{"compound": "Zr2Co", "space_group": "I4/mcm", "method": "r²SCAN", "mass density [g/cc]": 7.18, "energy relative to competing phases [meV per atom]": 46, "energy of cohesion [eV atom⁻¹]": 5.54, "Fermi-level density of states [per eV per atom]": 0.85}
{"compound": "TbZnSbO", "space_group": "P4/nmm", "method": "r²SCAN", "mass density [g/cc]": 7.68, "energy relative to competing phases [meV per atom]": 10}
{"compound": "SbSeBr", "space_group": "Pnma, #62", "method": "r2SCAN+D4", "mass density [g/cc]": 5.29, "energy relative to competing phases [meV per atom]": -34, "observed": "density = 5.57 g/cm³ (298 K, X-ray)"}
{"compound": "La2CoGaO6", "space_group": "R-3", "method": "PBEsol", "mass density [g/cc]": 7.47}
{"compound": "CaZnF4", "space_group": "I4_1/a, #88", "method": "vdW-DF3-opt2", "mass density [g/cc]": 3.92, "energy relative to competing phases [meV per atom]": 6}
{"compound": "ZnGeCl4", "space_group": "P2_1/c, #14", "method": "r2SCAN+D4", "mass density [g/cc]": 2.95, "energy relative to competing phases [meV per atom]": 47}
{"compound": "La2MgSnO6", "space_group": "P2_1/c, #14", "method": "r²SCAN", "mass density [g/cc]": 6.61, "energy relative to competing phases [meV per atom]": -13, "energy of cohesion [eV atom⁻¹]": 6.06}
{"compound": "CaPdP", "space_group": "P63/mmc", "method": "r²SCAN", "mass density [g/cc]": 4.94, "energy relative to competing phases [meV per atom]": 14, "energy of cohesion [eV atom⁻¹]": 4.31, "Fermi-level density of states [per eV per atom]": 0.59}